Computed values

| Formula | System | Theory | Remark | Lowest phonon scattering resonance frequency (sharp or broad) from phase-shift analysis [THz] |
|---|---|---|---|---|
| sapphire (aluminum oxide) | phosphorus on the oxygen site, neutral, 1 unpaired electron | HSE06 (partly with r2SCAN force constants) + T-matrix | not checked against measurements; leaves out scattering by the defect's spin or reorientation | 4.7 |